DFT results

## monoclinic gallium sesquioxide, Li-Si pair (Li$_{Ga}$–Si$_{Ga}$), charge 0, spin 1/2, on the Ga site with 4 O at a mean 1.84 Å and the Ga site with 4 O at a mean 1.84 Å, about C1 symmetry, nucleus: Ga with 4 O at 1.83 to 1.87 Å, 3.34 Å from the atom with the most spin
DD-PBE0 on HSE06 geometries results
quadrupole coupling eQVzz/h of ⁶⁹Ga: 16.4 MHz
net spin on the atom (in its Voronoi cell): -0.002 electrons